reorganized amorphous Ta₂O₅ surface with OH termination after HCl adsorption to a coverage of 6.3 nm⁻², simulation cell with a 1.27 nm² cross-section parallel to the surface
functional: r²SCAN+rVV10
remark: a rebuilt layer, which a real surface needn't reach; from a provisional projection; one patch of a glass that a learned potential made; the starting surface has a lower form
initial-state average ICOHP of the back bonds to Ta left unbroken, for surface O that gains 1 added H neighbours: -6.81 eV
ICOHP_avg,after of retained O–Ta back bonds for surface O coordinated by 1 added H: -4.37 eV